r²SCAN predicts that hexagonal Pb3CuLa5(10-10) surface [P63/mcm, no. 193] has an E_surf of 0.80 J/m2.
r²SCAN predicts that the B interstitial (B_i) in orthorhombic ZnTi2N [Cmcm, no. 63] has a binding energy of a single interstitial B atom of 0.11 eV, a volume change on inserting one B atom of 5.0 Å³ and a difference in total cell magnetic moment (with minus without one interstitial B atom) of 0.00 Bohr magnetons.
r2SCAN+rVV10 gives Zr3CTe [Pnma] an average surface energy of the equilibrium crystal shape of 1.71 J/m2, a fraction of the Wulff shape covered by the predominant {hkl} family of 19 %, a flatness of the equilibrium crystal habit of 1.04, an elongation of the equilibrium crystal habit of 1.08, an ECS sphericity of 0.96 and a ΔEf (5 nm particle) of -0.553 eV atom⁻¹.
r²SCAN predicts that orthorhombic SnFe5 [Cmmm, no. 65] has a mass per unit volume of 8.36 g cm⁻³, an E_compound − E_competing phases of 54 meV/atom, a cohesive energy of the solid of 4.38 eV atom⁻¹ and a N(EF) of 0.68 per eV per atom.
r²SCAN gives Ba12La7LuTi8Nb8O60 [P3m1] a magnetization M of 0.00 μ_B/atom.
r²SCAN predicts that the (001) surface of MnGa2 [P-1] has an E_surf of 0.88 J/m2.
the study of doping limits (r2SCAN, against HSE06's band edges) gives rhombohedral Zn2SnO4 (dizinc stannate) [R-3, no. 148] an n-type pinning energy below the CBM of -0.07 eV and a VBM-referenced Fermi energy at the hole-doping limit of 1.49 eV.
r2SCAN+rVV10 gives orthorhombic Sc4GeTe3(2 0 1) surface [Cmmm, no. 65] an E_surf of 0.65 J/m2.
r²SCAN predicts that trigonal Sn2AuRh(10-10) surface [P-3m1, no. 164] has a vacuum work function of 4.38 eV.
HSE06+D3 predicts that monoclinic HfSe15O32 [Cm, no. 8] has a mean atomic volume of 14.2 A^3/atom.
r2SCAN+rVV10 gives triclinic Cd8CuSb15(0 1 -1) surface [P1, no. 1] (remark: perhaps lowered by a distortion) an E_surf of 0.49 J/m2.
r2SCANh predicts that rhombohedral Bi7YGe6O24 [R3, no. 146] has a magnetization M of 0.00 μ_B/atom.
r2SCAN+rVV10 predicts that orthorhombic Sc3BO6 [Pnma, no. 62] has a shear elastic modulus of 87 GPa and an E-modulus of 225 GPa.
r2SCAN+rVV10 gives trigonal La2BaTe3(10-13) surface [P-3m1, no. 164] an E_surf of 0.64 J/m2.
HSE06 (on a learned potential's structures, which DFT didn't relax again where its forces were small, with any size correction from that potential's own relaxations, and in HSE06's lattice) gives pseudobrookite-type cobalt dititanate a copper interstitial migration energy along the most favorable pathway (HSE06) of 1.033 eV.
r²SCAN predicts that Sc2NpO6 [P42/mnm] has a ΔEf of -3.50 eV atom⁻¹.
r2SCAN+rVV10 predicts that Ca2IrO5 [Pnma] has a bulk modulus of 98 GPa.
r²SCAN gives the (101) surface of ZrNbP [Pnma] an E_surf of 2.10 J/m2.
r²SCAN gives orthorhombic Ac2S3 (actinium sesquisulfide) [Pnma, no. 62] a shear elastic modulus of 32 GPa and an E-modulus of 83 GPa.
r²SCAN predicts that triclinic Sc7LuLa8O24(1 -1 0) surface [P-1, no. 2] has an E_surf of 1.25 J/m2.
r2SCAN+rVV10 predicts that orthorhombic HfGeTe4 [Cmc21, no. 36] has a bulk modulus of 29 GPa.
G0W0 from r2SCAN (with r2SCAN's spin-orbit coupling added) gives tetragonal Cs4Ge3I10 [I4/mmm, no. 139] a theoretical direct QP gap (G₀W₀+SOC) of 1.07 eV and a theoretical offset of the smallest direct gap above the band gap in G0W0 with SOC of 0.00 eV.
an optimally tuned hybrid (PBE-based) predicts that tetragonal CdHgMg2Se4 [I-42m, no. 121] has a tuned short-range Fock exchange fraction α of 35.8 % and a spatial spread of the Wannier orbital on which the hybrid functional is tuned of 2.83 Å².
r2SCAN+rVV10 predicts that trigonal SnAlSrH [P3m1, no. 156] has a theoretical E_gap of 0.86 eV.
r²SCAN predicts that Ba2Zn6Si3 [P-62m] has a magnetization M of 0.00 μ_B/atom.
HSE gives tetragonal Al2SeO6 [P42/mnm, no. 136] a theoretical E_gap of 3.49 eV.
r²SCAN gives trigonal SnDySbO6(2-1-12) surface [P312, no. 149] a H adsorption energy at an anion site of -0.93 eV.
r²SCAN predicts that LaP5 [P21/m] has a magnetization M of 0.00 μ_B/atom.
r2SCAN+rVV10 gives BiSbTe2 [P3m1] a magnetization M of 0.00 μ_B/atom.
r²SCAN gives tetragonal Zn3Dy5 [I4/mcm, no. 140] a shear elastic modulus of 17 GPa and an E-modulus of 47 GPa.
r²SCAN gives Sc4Se3S2 [C2/m] a mean atomic volume of 21.5 A^3/atom.
RPBE predicts that tetragonal Ru2BaSb2(0 0 1) surface [I4/mmm, no. 139] (remark: on (001), next to Ba and Ru) has a RPBE dissociative adsorption energy of H2 (adjacent fragments) of 0.52 eV.